HSE06 hybrid DFT predicts that Nb at the W position (Nb_W) (site 1 of 5) in W5GeSi9 [I4mm] (doped with 10% niobium) has a mean density of states in a window of roughly ±0.4 eV centred on E_F of 0.132 states/eV per atom. DFT-LDA gives Ca at the Cd position (Ca_Cd) in cinnabar-type cadmium telluride (1 of 12 replaced) a computed largest gap near E_F of 0.298 eV and a computed E_gap (HOMO-LUMO) of 0.298 eV. When undoped CdTe (cubic, F-43m) is measured, the band gap is 1.45 eV.